fluorite-type LuH2 [Fm-3m], (110) surface, 3.5 Å film by DFT (PBE) -> mean density of states in a window of roughly ±0.2 eV centred on E$_{F}$ 0.286 states/eV per atom
Co3Pd [Pmmm] by MEAM (force field) -> isotropic shear modulus μ (Hill approximation) 111.0 GPa, Hill Young's modulus E$_{H}$ 290.1 GPa
LiHS (lithium bisulfide) [Pmc2$_{1}$], neutral S vacancy ($\mathrm{V_{S}}$) (site 2 of 2), 24-atom supercell, referenced to the pure elements by DFT (PBE) (remark: doubtful: it includes the strain energy of another functional's geometry) -> formation enthalpy 2.23 eV
NaHgAs [P4/nmm] by DFT (r2SCAN) -> a 4.466 Å, lattice constant c 7.205 Å, volumetric mass density 6.898 g/cm3, mean nearest-neighbor separation 2.888 Å, average nearest-neighbor distance around Hg (CN = 4) 2.831 Å
brucite-type H$_{2}$MnO$_{2}$, isolated sheet, layer number N = 1 by rev-vdW-DF2 (remark: not the ground state) -> geometric thickness (center to center of the outermost atoms) 4.081 Å, a 3.305 Å
In$_{2}$Ga$_{2}$AlP$_{5}$(11-20) surface [R3m], 7.9 Å thin film by DFT-LDA -> electron affinity χ 4.26 eV
monoclinic copper germanium sulphide(010) surface, 5.7 Å thin film by r2SCAN+D3(BJ)-ATM -> specific surface energy 0.59 J m-2
ZrPtGe [F-43m] by DFT (r2SCAN) (remark: doubtful: it includes the strain energy of another functional's geometry) -> formation energy -1.13 eV atom⁻¹
C1b MnPtSb by DFT (PBE) -> formation energy -0.37 eV atom⁻¹
In$_{2}$GaAlO$_{6}$ [R-3] by DFT (PBEsol) -> Θ$_{D}$ (elastic) 545.5 K
Mg$_{5}$ZnO$_{6}$ [C2/m] by DFT (PBEsol) -> calculated largest E$_{g}$ near the Fermi energy 3.641 eV, calculated energy gap between occupied and unoccupied states 3.641 eV
SiGe3 [P3m1] by PET-OMAD-S (machine-learned potential) -> ΔH$_{mix}$ from the P63/mmc end members Si and Ge 9.503 meV per atom
SnPb$_{5}$S$_{4}$Se$_{2}$ [P2/m], neutral Se vacancy ($\mathrm{V_{Se}}$) (site 1 of 2), 24-atom supercell, referenced to the pure elements by DFT (r2SCAN) -> formation enthalpy 2.31 eV
ScAlIn$_{2}$O$_{6}$ [Cm] by DFT (r2SCAN) (remark: doubtful: the cell and its end members may not have kept one structure) -> alloy formation enthalpy from the Cm parent compounds ScAl$_{3}$O$_{6}$ and ScIn$_{3}$O$_{6}$ 56.13 meV per atom
NiZnGaBi [P3m1], (11-20) surface, 4.1 Å film by DFT-LDA -> workfunction 4.51 eV
CaF2-type platinum dialuminide(110) surface, 8.3 Å thin film by DFT (PBEsol) -> mean density of states in a window of roughly ±0.2 eV centred on E$_{F}$ 0.434 states/eV per atom